| Crystal | Space group | System | Theory | Remark | Result | lab value |
|---|---|---|---|---|---|---|
| sphalerite zinc telluride | - | - | HSE12s | - | calculated E$_g$ 2.36 eV | band gap = 2.26 eV (bulk) |
| ScGe2BiTe5 | P3m1 | - | GW (G₀W₀@HSE06) | - | calculated direct gap E$_g$,dir 1.000 eV | - |
| trigonal MoVTe$_4$ | P-3m1 | - | rev-vdW-DF2 | - | atomic volume 25.2 Å^3/atom | - |
| tetragonal Y$_2$ZrO$_2$ | I4/mmm | - | DFT (PBEsol) | - | ΔH$_f$ -2.02 eV atom⁻¹ | - |
| monoclinic Co$_2$PdPtMn$_8$ | C2/m | lattice fixed to that of Co$_2$PdPtNi$_8$ | optPBE-vdW | doubtful: the run may have ended in a false, metastable or unconverged electronic or spin state | DOS within ~0.4 eV of E$_F$ 1.546 states/eV per atom; DOS spin polarization near E$_F$ 3.86 %; largest single-site spin moment (m$_{max}$) 0.414 Bohr magnetons | - |
| tetragonal IrNi$_5$Cu$_4$ | P4/mmm | - | DFT (PBEsol) | - | atomic volume 11.2 Å^3/atom | - |
| tetragonal SmNiSi | I4$_1$md | - | PBEsol+SOC | - | total magnetic moment per atom 1.85 μB per atom | - |
| tetragonal Co$_6$AlGa | P4/mmm | under biaxial strain of +0.75% in the (110) plane | DFT (PBEsol) | - | calculated E$_g$ 0.00 eV | - |
| BeZn3Te3S | R3m | - | HISS+SOC | - | calculated direct gap E$_g$,dir 2.376 eV; harmonic average of the effective mass of holes over crystal directions 0.313 mₑ | - |
| BTe | Fmm2 | +3.38% shear strain between [010] and [100] | GLLB-SC | doubtful | conduction-band effective mass 0.31 mₑ | - |
| In3GaAl2As6 | Cm | - | SevenNet-l3i5 (machine-learned potential) | without LO-TO splitting | highest Γ-point phonon frequency 331 cm-1 | - |
| orthorhombic Na$_2$PtS$_2$ | Immm | uniaxial strain ∥ [010]: +1.6% | DD-r²SCANH | - | calculated E$_g$ 2.04 eV | - |
| antifluorite magnesium germanide | - | uniaxial strain ∥ [001]: -1% | DFT-LDA | - | absorption edge at α = 10 μm⁻¹ 1.626 eV; reflectance at 589 nm 52.12 %; n at 589 nm 5.813; Im(ñ) at 589 nm 1.463; n at 193 nm 0.424; Im(ñ) at 193 nm 2.097 | unstrained Mg2Ge (Fm-3m): refractive index = 3.73 |
| CuSi2 | Fm-3m | - | DFT (PBEsol) | - | atomic volume 14.7 Å^3/atom | - |
| Ge6SiC | P3m1 | - | DFT (r2SCAN) | - | DOS within ~0.2 eV of E$_F$ 0.059 states/eV per atom | - |
| monoclinic Lu$_2$C$_2$N$_4$O | C2/c | under biaxial strain of -1% in the (001) plane | DFT (PBEsol) | - | atomic volume 10.9 Å^3/atom | - |
| monoclinic copper germanium selenide | Cm | - | DFT (r2SCAN) | - | DOS within ~0.4 eV of E$_F$ 0.387 states/eV per atom | - |
| cubic LaLi$_5$ | F-43m | - | DFT (PBEsol) | without LO-TO splitting | highest Γ-point phonon frequency 428 cm-1 | - |
| orthorhombic copper germanate | Pmma | - | OFR2 | doubtful: the run may have ended in a false, metastable or unconverged electronic or spin state | DOS within ~0.2 eV of E$_F$ 0.554 states/eV per atom; largest single-site spin moment (m$_{max}$) 0.000 Bohr magnetons | - |
| tetragonal HfCuGeSi | P4/nmm | - | DFT-LDA | doubtful: it includes the strain energy of another functional's geometry | ΔH$_f$ -0.52 eV atom⁻¹ | - |
| trigonal BeHg$_2$SSe$_2$ | P3m1 | - | DFT (r2SCAN) | - | atomic volume 19.9 Å^3/atom | - |
| Pb5HgS6 | C2/m | - | hybrid DFT (HSE06) | - | unit-cell parameter a 7.263 Å; cell length b 12.40 Å; c 7.303 Å; crystallographic density D$_x$ 7.679 g/cm^3; average nearest-neighbour interatomic distance 2.823 Å; angle β between the conventional lattice vectors a and c 110.0 ° | - |
| Pt3Al5 | C2/m | - | WC | - | DOS within ~0.2 eV of E$_F$ 0.282 states/eV per atom | - |
| tetragonal Mn$_4$NiIn$_5$ | P4/mmm | - | PET-OMat-S (machine-learned potential) | without LO-TO splitting | highest Γ-point phonon frequency 199 cm-1 | - |